First-principles data

Q: What does RPBE give for a 6-atom Mn cluster on the bare TiN(100) surface (no reaction with the surface) (remark: the same calculation in r2SCAN+rVV10 missed its lab check)?
A: The energy of the heaped or upright form less the flat-lying form is -0.42 eV.

Q: What does DFT (PBEsol) give for 211 MAX phase AlCTa2?
A: The lattice parameter a is 3.0681 angstrom and the unit cell dimension c is 13.8511 angstrom.
As measured, it has a = 3.07, c = 13.8 Å (MAX phase).

Q: What does RPBE//r2SCAN+rVV10 give for the reaction In* + F* + Hacac(g) → In(acac)* + HF(g) at a top In atom (originally bonded to 6 F) on InF3(01-12) (1.17 nm² cell) (remark: not checked against measurements)?
A: The ΔE_uptake of the ligand is 0.37 eV.

Task: estimate the LAK on r2SCAN geometries result for a Zn atom (neighbours O at 1.89, 1.95, 2.05 and 2.13 Å; nearest metal Ga at 2.75 Å; 2.56 Å from the defect) at interstitial H (charge 0; as H on metal; nearest metals Zn at 1.8 Å, Zn at 1.9 Å, Zn at 2.6 Å, Ga at 2.6 Å and Zn at 3.0 Å) in non-crystalline In–Ga–Zn oxide with [In]:[Ga]:[Zn] = 2:1:3 (remark: a learned potential made the glass; the structure isn't a minimum in HSE06; this form is never the stable one in HSE06).
Answer: s-channel spin population in the atom's projector augmented-wave sphere -0.002 electrons, p contribution to the atom's net spin in its projector augmented-wave (PAW) sphere -0.003 electrons and d contribution to the atomic spin moment inside the PAW sphere 0.000 electrons

Q: What does r2SCAN+rVV10 give for ZrO2 in the tetragonal P42/nmc structure with Sc replacing 6.25% of the cations, charge-balanced by vacancies on 1.56% of the O sites (epitaxially strained to the (001) plane of the polar phase at -2% biaxial strain, in its own lowest-energy orientation, single Zr30Sc2O63 SQS) (remark: not checked against measurements)?
A: The mean optical dielectric constant is 5.08.

Task: estimate the PBEsol on HSE06 geometries result for a pair made of a vacancy and a vacancy (v(C)–v(C)) in cubic diamond (C) (charge +1, spin 1/2, about Cs symmetry, nucleus: C with 4 C at 1.54 to 1.56 Å, 2.43 Å from the atom with the most spin, mean of 2 alike, the higher in isotropic coupling's size of 2 such) (remark: may be spin-contaminated).
Answer: isotropic HFCC for ¹³C 14.0 MHz, ¹³C anisotropic hyperfine parameter b (A∥ = a + 2b) 2.13 MHz and ∫(ρ↑ − ρ↓) dV over the atom's Voronoi cell 0.017 electrons

Task: estimate the DFT (r2SCAN) result for an O atom (bonded to 3 Ga at 1.83 to 1.93 Å) in a-GaZnO (Ga:Zn = 5:1) (non-defective cell, melt-quench realization 1) (remark: such values missed their lab check; a learned potential made the glass).
Answer: ¹⁷O quadrupole coupling C_Q (eQV_zz/h) 6.92 MHz and quadrupolar asymmetry 0.25

Q: What does LAK ΔSCF on r2SCAN geometries give for an In atom (with a share of the trapped electrons; neighbours O at 2.12, 2.20, 2.26, 2.28 and 2.32 Å; nearest metal Ga at 2.93 Å; 3.22 Å from the defect) at interstitial H (charge -1; as a hydroxyl; nearest metals Zn at 2.3 Å, In at 2.5 Å, In at 2.8 Å, Zn at 2.8 Å and Ga at 3.1 Å) in amorphous In-Ga-Zn oxide (In:Ga:Zn = 1:1:2) (remark: not checked against measurements; a learned potential made the glass; it may ionize in a larger cell; metals trap two of the electrons, and in HSE06 such forms are almost never as stable as charge +1; includes a lasting rearrangement of the glass; without the cell's charged background, about 0.2 eV higher per unit of positive charge)?
A: The In 3d core-level shift (CLS) from the mean In binding energy in the pristine film is -0.80 eV.

Task: estimate the CCSD(T)//PBE0-D3(BJ) result for the gas-phase reaction Se(OEt)2 + H2O → Se(OH)(OEt) + EtOH (remark: not checked against measurements).
Answer: reaction enthalpy at 298 K 19.5 kJ/mol

Q: What does r2SCAN+rVV10//rev-vdW-DF2 give for AlH(CH3)2 on Al/Sc-terminated Al3Sc(111) (remark: the same calculation in rev-vdW-DF2 missed its lab check on binding energies; some starts fell apart, so it may be short-lived)?
A: The harmonic free energy of adsorption at 10 Pa and 200 °C is -0.49 eV, the harmonic free energy of adsorption at 10 Pa and 300 °C is -0.22 eV and the harmonic free energy of adsorption at 10 Pa and 400 °C is 0.04 eV.

Q: What does scalar-relativistic r2SCAN give for the isolated neutral Mn–Cs diatomic system (lowest-energy electronic state found)?
A: The highest occupied one-electron energy level at an internuclear separation of 2.2 Å is -2.85 eV, the highest occupied one-electron energy level at an internuclear separation of 2.4 Å is -2.62 eV, the highest occupied one-electron energy level at an internuclear separation of 2.6 Å is -2.29 eV, the highest occupied one-electron energy level at an internuclear separation of 2.8 Å is -2.02 eV, the highest occupied one-electron energy level at an internuclear separation of 3 Å is -1.82 eV and the highest occupied one-electron energy level at an internuclear separation of 3.25 Å is -1.65 eV.

Q: What does HSE06 ΔSCF on r2SCAN+rVV10 geometries give for an Al atom (bonded to 2 C, and to O of the surface) of intact adsorbed AlMe3 on dried a-SiO2 with strained, exposed Si atoms and 1.4 free OH groups per nm² (surface coverage 0.69 nm⁻²) (remark: its lab check passed, but had no case like this; one small patch, and a learned potential made the glass; the surface is metastable, as it has a lower form; partly dissociated, with a bond stretched by over 18%; its calibration, in a metal, may not carry over; at best metastable, as a reacted form is lower)?
A: The Al 2p3/2 core-level binding energy (CLBE, from the surface's pre-adsorption vacuum level, aligned to one measured peak) is 80.24 eV.